{"compound": "Au2Al3Si5", "space_group": "C2/c", "method": "DFT-r2SCAN", "volume per atom [Å³ per atom]": 19.3}
{"compound": "AgScSe5Zn3", "space_group": "P3m1", "method": "r2SCAN+rVV10", "volume per atom [Å³ per atom]": 22.3}
{"compound": "H6Li2O6Pd", "space_group": "P-3", "method": "r2SCAN+rVV10", "volume per atom [Å³ per atom]": 7.2}
{"compound": "Ir2MoO7", "space_group": "P2_1/c", "method": "r2SCAN+rVV10", "volume per atom [Å³ per atom]": 11.1}
{"compound": "V12Cu6Si11", "space_group": "C2/c", "system": "no spin", "method": "DFT-r2SCAN", "volume per atom [Å³ per atom]": 12.6}
{"compound": "MoSe4", "space_group": "P2_1", "method": "r2SCAN+rVV10", "volume per atom [Å³ per atom]": 24.9}
{"compound": "NiSb2Te5", "space_group": "P-1", "method": "r2SCAN+rVV10", "volume per atom [Å³ per atom]": 30.0}
{"compound": "CdFr2MgNd2Po6", "space_group": "P2_1/m", "method": "r2SCAN+rVV10", "volume per atom [Å³ per atom]": 41.3}